First-principles data

DFT (r2SCAN) run on zinc-blende indium phosphide, Cd_In, charge -1 finished: off-center displacement of Cd = 0.00 Å